According to DFT-r2SCAN, a neutral vacant cadmium site (site 4 of 4) in Cd₆Se₅Te (#25) (vs. pure elements, 24 atoms/cell) has a defect formation energy of 3.8 eV.

At the GAM level, the (11-20) surface of CdS (R3m) (8.2 Å film) (remark: doubtful: it includes the strain energy of another functional's geometry) shows a surface energy of 0.4 J/m2.

At the DFT-HSE06 level, the (001) surface of FeCoNi (Pnma) (3.7 Å film) shows a net moment of 2.0 μB/atom.

At the DFT-PBEsol level, substitutional cadmium on the lithium site in AlLaLi₂O₄ (#121) (sublattice concentration 1/8) (remark: doubtful) shows a net spin moment of the cell of 0.182 μB and a largest spin moment on one atom of 0.026 μB.

At the SevenNet-0 (machine-learned potential) level, a neutral La vacancy in LaCo2BP (I4mm) (25-atom cell, from the pure elements) shows a defect formation energy of 3.7 eV.

At the DFT-r2SCAN level, the Sn₂CaS₃(110) surface (#139) (5.7 Å thick) shows an electron affinity of 2.4 eV.

According to DFT-PBEsol, RuFe₅Ti₃Si₃ (#44) has an energy of formation of -0.8 eV/atom.

At the DFT-r2SCAN level, the Cu₄Pd₅V(110) surface (#123) (8.5 Å thick) shows a density of states within about 0.2 eV of the Fermi level of 0.519 states/eV per atom, a spin polarisation near the Fermi level of 29.10 % and a largest spin moment on one atom of 2.147 μB.

At the DFT-PBEsol level, Au₂Ni (#139) shows an energy of formation of 0.1 eV/atom.

According to MS-PBEl, NiZrB₄ (#65) has a density of states within about 0.4 eV of the Fermi level of 0.301 states/eV per atom.

At the DFT (LDA) level, the ZnCu₂Sr₂O₂S₂(100) surface (#139) (7.9 Å thick) shows an electron affinity of 3.9 eV.

At the DFT-HSE06 level, neutral interstitial hydrogen in Cd₆SSe₄Te (#8) (vs. pure elements, 36 atoms/cell) (remark: doubtful: it includes the strain energy of another functional's geometry) shows a defect formation energy of 1.9 eV.

According to vdW-DF3-opt2, the MoWGe₄(010) surface (#65) (16.4 Å thick) (remark: doubtful: it includes the strain energy of another functional's geometry) has a surface energy of 1.8 J/m2.

According to DFT-PBEsol, TiRu₃CoRh₃ (#25) has a volume of 13 Å³/atom.

At the HISS level, YScAl2N4 (R3m) shows a calculated smallest direct gap of 2.923 eV and a hole mass (harmonic mean over directions) of 0.449 m_e.

According to DFT-PBEsol, substitutional chromium on the iron site (site 3 of 6) in Ni₂PdPtFe₆ (#99) (dopant: Cr, 8.33%) (remark: doubtful) has a lattice constant a of 2.645 Å, a lattice constant c of 17.13 Å, a mean distance from the doped site to its 12 nearest neighbours of 2.594 Å and a change in volume per atom of 0.007 %.

According to DFT (LDA), the SnAg₃(100) surface (#44) (4.7 Å thick) (remark: doubtful: it includes the strain energy of another functional's geometry) has a surface energy of 1.1 J/m2.

According to MS-PBEl, a sheet of TaNbAgS4 (P3m1) (2 layers) has a density of states within about 0.2 eV of the Fermi level of 0.381 states/eV per atom.

At the DFT (LDA) level, Ti₄S₆TeSe (#8) shows a density of states within about 0.4 eV of the Fermi level of 0.342 states/eV per atom.

According to BEEF-vdW, Al₄ScN₅ (#44) has a volume of 11 Å³/atom.

At the PET-OMat-S (machine-learned potential) level, substitutional hafnium on the scandium site (10-fold site) in Pd₂Sc₃ (#148) (sublattice concentration 1/18) shows a substitution energy of 0.5 eV.

At the vdW-DF-cx level, the (100) surface of Ti4Fe (I4/m) (14.1 Å film) shows a work function of 3.8 eV.

According to DFT-r2SCAN, Ga₂Ag₂MgSr (#164) has a calculated band gap of 0.0 eV.

According to DFT-PBEsol, a neutral vacant antimony site (site 1 of 2) in scandium antimonide (#194) (supercell of 32 atoms, under antimony-rich conditions) has a defect formation energy of 3.2 eV.